* the reaction Ni(acac)2* → Ni(CH3C(O)CHC(CH2)O)(acac)* + H* on Ni/Si-terminated NiSi(111) precovered with 2.6 H per nm², 1.54 nm² cell, acac: acetylacetonate: RPBE//rev-vdW-DF2 (remark: the reactant is unbound in this method, so this means little) reaction barrier measured from the adsorbed reactant 1.58 eV
* the reaction CH3CH2OH* → CH3CHOH* + H* on Mo(110) precovered with 3.6 PF3 per nm², 1.12 nm² cell: r²SCAN+rVV10//rev-vdW-DF2 (remark: the same calculation in rev-vdW-DF2 missed its lab check on clean surfaces' barriers) reaction barrier measured from the adsorbed reactant 0.73 eV, activation energy of the reverse reaction from the separately adsorbed products 1.33 eV, ΔE_a,app (covered − clean), with gas-phase reference states -0.17 eV
* the reaction Hf(N(CH3)2)3(NH2)(Cp)* → Hf(HN(CH3)2)(N(CH3)2)2Cp(NH)* on Hf/N-terminated HfN(100): rev-vdW-DF2 (remark: this method missed its lab check; a much lower path may exist) reaction barrier measured from the adsorbed reactant 1.91 eV
* loss of one H atom from adsorbed NH3 to the Rh(100) surface, leaving NH2* and H*: rev-vdW-DF2 (remark: this method missed its lab check) reaction barrier measured from the adsorbed reactant 0.98 eV, E_TS − E(gas-phase reactant) -0.19 eV
* cyclo[C(CH3)(NCH3)N(CH3)SiH]* → SiHC(CH3)(NCH3)2* on Ni(111): rev-vdW-DF2 (remark: this method missed its lab check; only an estimate, as no saddle converged; further bonds break past the saddle) reaction barrier measured from the adsorbed reactant 1.73 eV
* the reaction SiHCl3* → SiCl3* + H* on Si-terminated CoSi2(111) precovered with 16.1 Si per nm², 1.12 nm² cell: RPBE//rev-vdW-DF2 (remark: the reactant is unbound in this method, so this means little) reaction barrier measured from the adsorbed reactant 0.84 eV
* the reaction CH3CH2CH2CH3* → CH3CH2CH2CH2* + H* on Si-terminated HfSi(210) (axes b < c < a): r²SCAN+rVV10//rev-vdW-DF2 (remark: the same calculation in rev-vdW-DF2 missed its lab check) reaction barrier measured from the adsorbed reactant 1.06 eV, E_TS − E(gas-phase reactant) 0.46 eV
* bond-breaking step that turns adsorbed CH3CHCHC into adsorbed CH2CHCHC plus hydrogen adatom on Al/Ru-terminated RuAl(110): RPBE//rev-vdW-DF2 reaction barrier measured from the adsorbed reactant 0.73 eV